monoclinic RhCu5 in C2/m, No. 12; RPA@r2SCAN; formation energy 0.01 eV per atom
Heusler Co2FeIn; HSEsol; density of states within about 0.2 eV of the Fermi level 0.644 states/eV per atom; spin polarisation near the Fermi level -63.89 %; shear modulus (Hill average) 66.10 GPa; Young's modulus (Hill average) 152.1 GPa; elastic constant C11 123.3 GPa; elastic constant C12 47.24 GPa
In4PAs2Sb in P-4m2; TM; formation energy -0.11 eV per atom
tetragonal MnPtCu2 in P4/mmm, No. 123, at 7.5 GPa; DFT (LDA); density of states within about 0.2 eV of the Fermi level 0.494 states/eV per atom; mean Fermi velocity 4.085 10⁵ m/s; spin polarisation near the Fermi level -34.64 %; largest spin moment on one atom 3.615 μB; orbital moment of the most magnetic element 0.020 μB
CdO in Pm-3m, at 6 GPa; DFT (r2SCAN); lattice constant a 2.865 Å; density 9.065 g/cm³; mean distance to the nearest neighbour 2.481 Å; shortest distance from Cd to its first shell of neighbours 2.481 Å; longest distance from Cd to its first shell of neighbours 2.481 Å; change in volume -3.538 % [observed: CdO (monteponite, Fm-3m) at ambient pressure: density 8.2386 g/cm³ (X-ray)]
MgCu5S5Se in P3m1, -0.75% biaxial strain in the (0001) plane; hybrid DFT (HSE06); density of states within about 0.4 eV of the Fermi level 0.502 states/eV per atom
cubic CSe2 in Pa-3, No. 205, at 1.5 GPa; vdW-DF2 (remark: without LO-TO splitting); highest zone-center phonon frequency 1212 cm⁻¹
rhombohedral ZnSnCl6 in R-3, No. 148; hybrid DFT (HSE06); volume 23.6 Å³ per atom
SrCaN4 in C2, at 8 GPa; hybrid DFT (HSE06); calculated band gap 0.00 eV
rhombohedral Y2AsTe in R-3m, No. 166; optB86b-vdW; calculated band gap 0.00 eV
monoclinic La6As2SbBi3 in C2/m, No. 12, +1% biaxial strain in the (010) plane; DFT (r2SCAN); density of states within about 0.4 eV of the Fermi level 0.138 states/eV per atom; energy relative to the unstrained cell 2.200 meV/atom; mean in-plane stress, positive in tension 1.050 GPa
tetragonal CrGeO4 in P-421m, No. 113; DFT (r2SCAN); net magnetic moment 0.33 μB per atom